1. SrCuMnGe2(100) surface (space group I-4m2, tetragonal), 6.3 Å slab: PBEsol work function 3.65 eV
2. NbCr (space group Pm-3m), (110) surface, 10.8 Å film: LDA work function 4.38 eV